{"formula": "Heusler YbAu2In(211) surface", "xc": "PBEsol", "work function [eV]": 3.8}
{"formula": "TiTaSi", "sg": "Fddd", "case": "(133) surface", "xc": "r2SCAN", "work function [eV]": 4.2}
{"formula": "CoAl2(110) surface", "sg": "Fm-3m", "case": "ISPIN = 1", "xc": "r2SCAN", "work function [eV]": 4.5}
{"formula": "LaNi2Si2(112) surface", "sg": "I4/mmm", "case": "ISPIN = 1", "xc": "r2SCAN", "work function [eV]": 3.8}
{"formula": "CaCuIn2", "sg": "Cmcm", "case": "(010) surface", "xc": "PBEsol", "work function [eV]": 3.0}
{"formula": "HfTa2C2", "sg": "Immm", "case": "(010) surface", "xc": "PBEsol", "work function [eV]": 4.0}
{"formula": "Mg2AgAl(112) surface", "sg": "Cmcm", "xc": "r2SCAN", "work function [eV]": 4.0}
{"formula": "Hf2GeN", "sg": "P63/mmc", "case": "(10-10) surface", "xc": "PBEsol", "work function [eV]": 3.4}
{"formula": "BiInTe2(10-14) surface", "sg": "R-3m", "xc": "r²SCAN+rVV10", "work function [eV]": 4.0}
{"formula": "Co3PbSn5(100) surface", "sg": "C2/m", "xc": "r2SCAN", "work function [eV]": 4.0}
{"formula": "Sc6Te2Se(100) surface", "sg": "C2/m", "xc": "r²SCAN+rVV10", "work function [eV]": 3.8}
{"formula": "Nb3B2(201) surface", "sg": "P4/mbm", "xc": "r2SCAN", "work function [eV]": 4.2, "experiment": "Nb3B2 (P4/mbm): work function 3.35 eV (extrapolated to 0 K from linear high-temperature dependence)"}